DFT-PBE predicts that rubidium gallium selenide (Rb5GaSe4) (space group P21/m) has a calculated band gap of 1.53 eV.